Calculated properties

TiPdSi (P-62m) / PBEsol / D(E) averaged from about 0.4 eV below to about 0.4 eV above EF 0.629 states/eV per atom
monoclinic Ca4Au5Si3 (Cm), neutral gold monovacancy (V(Au)) (site 3 of 5), supercell size: 36 atoms, reference: pure elements / r2SCAN+SOC (remark: doubtful: it includes the strain energy of another functional's geometry) / defect formation energy 1.63 eV
ScAgAs2, thin film exposing the (101) face, film thickness ~11 Å, plane indexed on the ordered lattice, Pd replacing the outermost Ag atoms / HSE06 / work function 3.79 eV
tetragonal HfCo2B2 (100) surface (I4/mmm), 5.1-Å-thick slab / r2SCAN / work function 4.64 eV
orthorhombic NaOsO3 (100) surface (Pnma), 5.4-Å-thick slab / PBEsol / D(E) averaged from about 0.4 eV below to about 0.4 eV above EF 0.627 states/eV per atom
tetragonal BeInAlSe4 (I-4), neutral aluminum-on-indium antisite (Al(In)), cell size N_atoms = 56 / evGW0@PBEsol / calculated largest gap near EF 2.760 eV / calculated electronic gap between occupied and empty levels 2.760 eV
gamma titanium aluminide / PBEsol+DMFT / highest long-lived on-site d-electron moment in the paramagnetic (PM) phase 0.306 Bohr magnetons / largest instantaneous d-shell magnetic moment 1.658 Bohr magnetons
orthorhombic IrGe (100) surface (Pnma), 11.1-Å-thick slab / HSE06 (remark: doubtful) / D(E) averaged from about 0.2 eV below to about 0.2 eV above EF 0.368 states/eV per atom
TiSi3C4 (Amm2), Nb substituting for Ti, 1 in 6 / HSE06 (remark: doubtful: a missing or small moment may come from starting with too little spin, or none) / calculated largest gap near EF 2.230 eV / calculated electronic gap between occupied and empty levels 0.000 eV
tetragonal CdZnSiGeAs4 (I-4) / PBEsol / volume 23.1 Å³ per atom
rhombohedral SrCrF6 (11-20) surface (R-3m), 7.1-Å-thick slab / r2SCAN / magnetic moment 0.25 μB per atom
RuWNiCuAl4 (Fmm2) / r2SCAN / density 7.978 g cm⁻³ / ⟨dNN⟩ 2.510 angstrom / a 6.383 angstrom / lattice constant b 11.55 angstrom / lattice constant c 11.63 angstrom / average distance between Ru and its 14 nearest neighbours 2.782 angstrom
orthorhombic dicobalt nitride (Pbcn), neutral cobalt monovacancy (V(Co)), N-rich limit, 24-atom supercell / HSE06 (remark: doubtful: it includes the strain energy of another functional's geometry) / defect formation energy 0.25 eV
orthorhombic Hg3Mg2S4Se (Imm2) / SevenNet-l3i5 (machine-learned potential) / volume 21.1 Å³ per atom
orthorhombic Na4TlI5 (Immm) / PBEsol / K0 17 GPa
famatinite-type Cu3SbSe4 / vdW-DF3-opt2 / D(E) averaged from about 0.4 eV below to about 0.4 eV above EF 0.379 states/eV per atom